Computed values

InGaZnO4 quenched into the amorphous state at 270 K ps⁻¹, In atom (neighbours O at 2.07, 2.07, 2.07, 2.18 and 2.25 Å; nearest metal Ga at 2.96 Å; 6.23 Å from the defect) at an O vacancy holding one H (charge 0; as H on metal; the missing O was bonded to 2 In and 2 Zn; nearest metals Zn at 1.7 Å, Zn at 1.7 Å, In at 2.7 Å, Ga at 3.0 Å and In at 3.2 Å) / HSE06 on r²SCAN geometries (remark: a learned potential made the glass; the structure isn't a minimum in HSE06; it may ionize in a larger cell; this form is never the stable one in HSE06) / s-orbital spin population in the atom's PAW sphere: 0.003 electrons / p component of the local spin magnetization in the PAW sphere: 0.001 electrons / net spin of d character in the atom's projector augmented-wave sphere: 0.001 electrons